Simulation summary

tetragonal W2FePt9 (space group P4/mmm, #123) was studied in GGA-PBEsol, where its transverse speed of sound in a polycrystal equals 2.254 km/s and its elastic Debye temperature equals 306.3 K.

Cu2ZnSiSe4 (space group Pmn21) (at 1.5 GPa) was studied in r²SCAN, where its longest distance from Zn to its first shell of neighbours equals 2.477 Å and its change in volume equals -2.013 %.

Within GAM, Pt2CuAl4 (space group R-3m) is found to have an energy of formation of -0.41 eV/atom.

rhombohedral C5As4 (space group R3c, #161) was studied in MN12-SX, where its computed smallest direct gap equals 2.793 eV.

Within WC, hexagonal CaRh3Ge2 (space group P6/mmm, #191) (remark: doubtful) is found to have a density of states within about 0.2 eV of the Fermi level of 0.326 states/eV per atom.

hexagonal Fe6AlGaSi4 (space group P6/mmm, #191) was studied in HSE (remark: doubtful), where its elastic constant C44 equals 50.86 GPa, its Poisson's ratio (Hill average) equals 0.228, its longitudinal speed of sound in a polycrystal equals 6.705 km/s, its transverse speed of sound in a polycrystal equals 3.978 km/s and its elastic Debye temperature equals 544.4 K.

Within GGA-PBEsol, tetragonal Ti5In4Ga (space group P4/mmm, #123) is found to have a volume of 17.7 Å³/atom.

Within LDA, monoclinic Cd4GeSiO8 (space group P2/m, #10) ((010) biaxial strain, ε_∥ = +2.4%, ε_⊥ = 0) is found to have a hole mass (harmonic mean over directions) of 2.099 m_e.